First-principles data

orthorhombic SrSnO3(001)/orthorhombic BiInO3(100) / r²SCAN+rVV10 with HSE06 band edges / valence offset (film less substrate) -0.921 eV / conduction offset (film less substrate) -1.19 eV
HfSi/GaP(001) interface / r²SCAN / interface energy 0.660 J/m²
MgInIO6 in P321 / r²SCAN+rVV10 / formation energy -1.50 eV/atom
cubic TiN(100)/cubic NaBr(100) junction / r²SCAN+rVV10 / shortest distance across 3.14 Å / interface dipole 0.664 eV
orthorhombic NdBO3(100)/trigonal SiO2(10-10) junction / r²SCAN+rVV10 / shortest distance across 1.63 Å
IrO2(110)/single-layer InSe / r²SCAN+rVV10 with HSE06 band edges (remark: this method failed a lab check: a barrier's change between two contacts, against spectra) / electron barrier 0.921 eV / hole barrier 1.49 eV
Fm-3m Al(111) on Pmc21 AlGaN2(100) [wurtzite (11-20)] / r²SCAN+rVV10 with HSE06 band edges (remark: this method failed a lab check: a barrier's change between two metals on one substrate) / electron barrier 1.67 eV / hole barrier 2.72 eV
CuZn2GaO4 in Pmn21 / GGA-PBEsol / net magnetic moment 0.00 μB/atom
tetragonal TeO2(110)/α-CaF2(111) junction / r²SCAN+rVV10 / work of separation 0.351 J/m² / shortest distance across 2.41 Å / interface dipole -0.700 eV
Ga0.6875Al0.3125As/In0.25Al0.6875Ga0.0625P interface on GaAs(001) / HSE06 + SOC / electron barrier from the first layer into the second -0.314 eV / hole barrier from the first layer into the second 0.636 eV / calculated first layer's gap 1.72 eV / calculated second layer's gap 2.04 eV
cubic NaF(100)/hexagonal BN(0001), fit 2 / r²SCAN+rVV10 with HSE06 band edges / valence offset (film less substrate) -1.97 eV / conduction offset (film less substrate) 1.35 eV
HfTa5Ni6Al6 in Cm / r²SCAN / formation energy -0.49 eV/atom
Rh(001)/ZrSiO4(100) (zircon structure) interface / r²SCAN+rVV10 with HSE06 band edges / electron barrier 2.36 eV
cubic BaS(100)/cubic ScAuSn(100) / r²SCAN+rVV10 with HSE06 band edges / valence offset (film less substrate) -3.28 eV / conduction offset (film less substrate) -0.375 eV
Ga0.5In0.5As/In0.1875Al0.8125As0.625Sb0.375 interface on InP(001) / HSE06 + SOC / electron barrier from the first layer into the second 0.942 eV / hole barrier from the first layer into the second -0.00747 eV / calculated first layer's gap 0.652 eV / calculated second layer's gap 1.59 eV
TiN(100)/single-layer WSi2N4 / r²SCAN+rVV10 / unrelaxed work of separation 0.466 J/m² / spacing 3.11 Å / work function of the contact 2.81 eV / change of vacuum level on adding the sheet 0.0931 eV